DFT results

We ran DFT (PBEsol) on La,F-codoped polar orthorhombic HfO2 (Pca2₁) with La on 12.5% of cation sites and F on 6.25% of anion sites (fully relaxed, one Hf28La4O60F4 special quasirandom structure (SQS), single-domain, x_1 along the long axis and x_3 along P, with P referenced to fluorite) (remark: not checked against measurements) and found that its piezoelectric constant d33 is -1.3 pm/V, its piezoelectric constant d31 is -3.5 pm/V, its piezoelectric constant d32 is -1.3 pm/V, its piezoelectric constant d15 is -2.2 pm/V, its piezoelectric constant d24 is 7.6 pm/V and its piezoelectric constant d33,f of a clamped film (along c) is -2.95 pm/V. When 12.5% Ce-substituted polar orthorhombic ZrO2 (Pca21) with layer-by-layer dopant filling of adjacent cation planes normal to a (no applied stress, Zr28Ce4O64 model cell, single-domain crystal, axis convention: 1 the longest axis, 3 parallel to P on the fluorite-referenced branch) is calculated with r2SCAN+rVV10 (remark: not checked against measurements), the piezoelectric constant d33 is -4.3 pm/V, the piezoelectric constant d31 is -1.9 pm/V, the piezoelectric constant d32 is -3.7 pm/V, the piezoelectric constant d15 is -2.5 pm/V, the piezoelectric constant d24 is 8.7 pm/V and the piezoelectric constant d33,f of a clamped film (along c) is -6.17 pm/V. When polar orthorhombic Hf0.5Zr0.5O2 (space group Pca2_1) with 6.25% of the cations replaced by Zn and 6.25% by W (fully relaxed, one Hf14Zr14Zn2W2O64 special quasirandom structure (SQS), single-domain, x_1 along the long axis and x_3 along P, with P referenced to fluorite) is calculated with hybrid DFT (HSE06) (remark: not checked against measurements), the piezoelectric constant d33 is -1.8 pm/V, the piezoelectric constant d31 is -9.4 pm/V, the piezoelectric constant d32 is -1.6 pm/V, the piezoelectric constant d15 is -6.6 pm/V, the piezoelectric constant d24 is 6.5 pm/V and the piezoelectric constant d33,f of a clamped film (along c) is -4.21 pm/V. We ran hybrid DFT (HSE06) on the polar Pca2₁ phase of Hf0.25Zr0.75O2 with 12.5 cat.% Ga and compensating vacancies on 3.12% of O sites (fully relaxed, one Zr21Hf7Ga4O62 special quasirandom structure (SQS), single-domain, x_1 along the long axis and x_3 along P, with P referenced to fluorite) (remark: not checked against measurements; the polar phase is strongly distorted; uncertain, as one strain is very soft) and found that its piezoelectric constant d33 is -2.0 pm/V, its piezoelectric constant d31 is -2.7 pm/V, its piezoelectric constant d32 is -3.4 pm/V, its piezoelectric constant d15 is -3.3 pm/V and its piezoelectric constant d24 is 10.6 pm/V. When polar orthorhombic HfO2 (space group Pca2_1) with 6.25% of the cations replaced by Ba and 12.5% by Ta (fully relaxed, one Hf26Ta4Ba2O64 special quasirandom structure (SQS), single-domain, x_1 along the long axis and x_3 along P, with P referenced to fluorite) is calculated with r2SCAN+rVV10 (remark: not checked against measurements), the piezoelectric constant d33 is -1.6 pm/V, the piezoelectric constant d31 is -4.6 pm/V, the piezoelectric constant d32 is -3.4 pm/V, the piezoelectric constant d15 is -4.1 pm/V, the piezoelectric constant d24 is 5.6 pm/V and the piezoelectric constant d33,f of a clamped film (along c) is -4.07 pm/V. We ran DFT (PBEsol) on polar orthorhombic ZrO2 (space group Pca2_1) with 3.12% of the cations replaced by Si and 3.12% by Ce (fully relaxed, one Zr30SiCeO64 special quasirandom structure (SQS), single-domain, x_1 along the long axis and x_3 along P, with P referenced to fluorite) (remark: not checked against measurements; uncertain, as one strain is very soft) and found that its piezoelectric constant d33 is -2.8 pm/V, its piezoelectric constant d31 is -3.3 pm/V, its piezoelectric constant d32 is -3.0 pm/V, its piezoelectric constant d15 is -4.3 pm/V and its piezoelectric constant d24 is 13.1 pm/V. We ran r2SCAN+rVV10 on polar orthorhombic HfO2 (space group Pca2_1) with 3.12% of the cations replaced by Sr and 3.12% by W (fully relaxed, one Hf30SrWO64 special quasirandom structure (SQS), single-domain, x_1 along the long axis and x_3 along P, with P referenced to fluorite) (remark: not checked against measurements) and found that its piezoelectric constant d33 is -2.2 pm/V, its piezoelectric constant d31 is -4.3 pm/V, its piezoelectric constant d32 is -1.6 pm/V, its piezoelectric constant d15 is -3.0 pm/V, its piezoelectric constant d24 is 7.1 pm/V and its piezoelectric constant d33,f of a clamped film (along c) is -3.97 pm/V. We ran hybrid DFT (HSE06) on polar orthorhombic (Pca21) Hf0.5Zr0.5O2 with Ba on 3.12% of the cation sites and W on 3.12% of the cation sites (stress-free, one quasi-random Hf15Zr15BaWO64 cell, single domain, axis 1 the long one and 3 along the polarization as counted from fluorite) (remark: not checked against measurements) and found that its piezoelectric constant d33 is -3.3 pm/V, its piezoelectric constant d31 is -16.5 pm/V, its piezoelectric constant d32 is -0.7 pm/V, its piezoelectric constant d15 is -8.7 pm/V, its piezoelectric constant d24 is 6.2 pm/V and its piezoelectric constant d33,f of a clamped film (along c) is -5.86 pm/V. We ran r2SCAN+rVV10 on polar orthorhombic Hf0.5Zr0.5O2 (space group Pca2_1) with 3.12% of the cations replaced by Al and 3.12% by P (fully relaxed, one Hf15Zr15AlPO64 special quasirandom structure (SQS), single-domain, x_1 along the long axis and x_3 along P, with P referenced to fluorite) (remark: not checked against measurements; uncertain, as one strain is very soft) and found that its piezoelectric constant d33 is -2.0 pm/V, its piezoelectric constant d31 is -4.0 pm/V, its piezoelectric constant d32 is -2.1 pm/V, its piezoelectric constant d15 is -4.4 pm/V and its piezoelectric constant d24 is 7.5 pm/V. When polar orthorhombic (Pca21) Hf0.5Zr0.5O2 with Sc on 6.25% of the cation sites and Cl on 3.12% of the anion sites (stress-free, one quasi-random Hf15Zr15Sc2O62Cl2 cell, single domain, axis 1 the long one and 3 along the polarization as counted from fluorite) is calculated with DFT (PBEsol) (remark: not checked against measurements), the piezoelectric constant d33 is -3.0 pm/V, the piezoelectric constant d31 is -2.8 pm/V, the piezoelectric constant d32 is -2.6 pm/V, the piezoelectric constant d15 is -3.6 pm/V, the piezoelectric constant d24 is 8.1 pm/V and the piezoelectric constant d33,f of a clamped film (along c) is -4.68 pm/V.